DFT results

| Crystal | Case | Method | Remark | r(Ge–F) (newly formed bond, product) [Å] | r(Si–H) (newly formed bond, product) [Å] |
|---|---|---|---|---|---|
| Si₀.₅Ge₀.₅(100)-(2×1):H (one H per dimer atom) | etch step (*Ge)(*Si)GeF2 + HF(g) + H2O(g) → (*Ge)GeF3 + *SiH + H2O(g) (HF breaking the Ge-Si back bond, with H2O as the proton's relay; once the site has reacted with 1 HF), at the Ge whose 2.39 Å bond ruptures, initially bound to F at 1.75 and 1.77 Å, Si at 2.39 Å and Ge at 2.43 Å, lateral cell area 1.22 nm² | r2SCAN+rVV10 | one random arrangement of the alloy | 1.75 | 1.49 |